| Formula | Space group | Theory | Difference between the lowest direct and fundamental band gaps (E_dir − Eg) in DD-r2SCANH [eV] |
|---|---|---|---|
| WSeBr4 | I4 | DD-r²SCANH with spin-orbit coupling | 0.11 |
| NaBa2(BO3)F2 | P-421m | DD-r²SCANH with spin-orbit coupling | 0.00 |
| Li2Al2SiS6 | Fdd2 | DD-r²SCANH | 0.21 |
| Rb2NiS2 | Immm | DD-r²SCANH with spin-orbit coupling | 0.46 |